First-principles data

Crystal, Space group, Functional, Result
Ag2F7Zn2, Fd-3m, DFT (r2SCAN), shortest Zn–F bond length 2.02 Å; shortest Ag–F bond length 2.25 Å
brownmillerite-type Fe2O5Sr2, Ima2, r2SCAN+U, shortest Fe–O bond length 1.86 Å; shortest Sr–O bond length 2.47 Å
Ca6Se5S, C2/m, r2SCAN+rVV10, shortest Ca–S bond length 2.89 Å; shortest Ca–Se bond length 2.93 Å
CdTe, P6_422, r2SCAN+rVV10, shortest Cd–Te bond length 2.85 Å
S2Tb, P2_1/c, DFT (r2SCAN), closest S–S contact distance 2.14 Å; shortest Tb–S bond length 2.77 Å
ordered Mg0.5Zn0.5Te, P-4m2, r2SCAN+rVV10, shortest Zn–Te bond length 2.66 Å; shortest Mg–Te bond length 2.77 Å
hexagonal In2S4Zn, P-3m1, r2SCAN+rVV10, shortest Zn–S bond length 2.29 Å; shortest In–S bond length 2.38 Å
Au2V, Immm, DFT (r2SCAN), shortest V–Au bond length 2.80 Å
Gd7YO12, I212121, DFT (r2SCAN), shortest Y–O bond length 2.26 Å; shortest Gd–O bond length 2.28 Å
β-MnO2, -, r2SCAN+U, shortest Mn–O bond length 1.88 Å
CN5Ti6, C2/m, DFT (r2SCAN), shortest Ti–C bond length 2.08 Å; shortest Ti–N bond length 2.11 Å
HfZrC2, R-3m, DFT (r2SCAN), shortest Hf–C bond length 2.33 Å; shortest Zr–C bond length 2.35 Å
F6In2Si, Fmmm, r2SCAN+rVV10, shortest Si–F bond length 1.69 Å; shortest In–F bond length 2.47 Å
double perovskite Ba2NbO6Y, -, DFT (r2SCAN), shortest Nb–O bond length 2.00 Å; shortest Y–O bond length 2.23 Å; shortest Ba–O bond length 2.99 Å
CTa2, Pnma, DFT (r2SCAN), shortest Ta–C bond length 2.17 Å
BeCd3Se4, P-43m, r2SCAN+rVV10, shortest Be–Se bond length 2.27 Å; shortest Cd–Se bond length 2.64 Å
Zn2FeSbO6, R3, r2SCAN+U, shortest Sb–O bond length 1.97 Å; shortest Fe–O bond length 1.98 Å; shortest Zn–O bond length 1.99 Å
Ga5La3O14Si, P3, DFT (r2SCAN), shortest Si–O bond length 1.61 Å; shortest Ga–O bond length 1.81 Å; shortest La–O bond length 2.35 Å
Li8N2Te, I4_1md, DFT (r2SCAN), shortest Li–N bond length 1.97 Å; shortest Li–Te bond length 2.76 Å
AgAlGeTe4, I-4, r2SCAN+rVV10, shortest Ge–Te bond length 2.61 Å; shortest Al–Te bond length 2.64 Å; shortest Ag–Te bond length 2.78 Å
Ga2GeS6Sn, Fdd2, r2SCAN+rVV10, shortest Ge–S bond length 2.20 Å; shortest Ga–S bond length 2.21 Å; shortest Sn–S bond length 2.84 Å
In2S5, Cc, r2SCAN+rVV10, closest S–S contact distance 2.05 Å; shortest In–S bond length 2.45 Å
AlCa2MoO6, P2_1/c, r2SCAN+U, shortest Al–O bond length 1.88 Å; shortest Mo–O bond length 1.91 Å; shortest Ca–O bond length 2.34 Å
Cu2HgSe4Si, I-42m, DFT (r2SCAN), shortest Si–Se bond length 2.31 Å; shortest Cu–Se bond length 2.41 Å; shortest Hg–Se bond length 2.69 Å
Na3AlAs2, Ibam, DFT (r2SCAN), shortest Al–As bond length 2.51 Å; shortest Na–As bond length 2.92 Å
CsGdS2, R-3m, r2SCAN+rVV10, shortest Gd–S bond length 2.79 Å; shortest Cs–S bond length 3.47 Å
AgGaAl4S8, P-42m, DFT (r2SCAN), shortest Al–S bond length 2.22 Å; shortest Ga–S bond length 2.29 Å; shortest Ag–S bond length 2.55 Å
BaC2N2S2, C2/c, DFT (r2SCAN), shortest C–N bond length 1.18 Å; shortest C–S bond length 1.63 Å; shortest Ba–N bond length 2.83 Å
HgZnSe2, Cm, r2SCAN+rVV10, shortest Zn–Se bond length 2.43 Å; shortest Hg–Se bond length 2.65 Å
NaBr·2H2O, P2_1/c, r2SCAN+rVV10, shortest O–H bond length 0.97 Å; shortest H–Br bond length 2.33 Å; shortest Na–O bond length 2.35 Å
CaN4Ta2, Cmcm, DFT (r2SCAN), shortest Ta–N bond length 1.97 Å; shortest Ca–N bond length 2.35 Å
quadruple perovskite DyCu3Fe4O12, Im-3, r2SCAN+U, shortest Cu–O bond length 1.86 Å; shortest Fe–O bond length 1.99 Å; shortest Dy–O bond length 2.57 Å